First-principles data

Calculations on Ar solute at the Σ3 (111)[1-10] STGB in fcc Cu (one solute atom per 0.66 nm²) with DFT-PBEsol (remark: the same calculation in r2SCAN missed its lab check) yield a segregation energy at the most stable site, relative to a substitutional site in bulk Cu (negative = favorable segregation) of 0.04 eV.